Formula	System	Theory	Remark	ΔE_seg for the lowest-energy segregation site, bulk TiSi2 substitutional reference (negative = attractive) [eV]
B_Si at the (011) twin boundary in C54 TiSi2	solute coverage of one atom per 1.13 nm², a < b < c setting	PBEsol	not checked against measurements	-0.54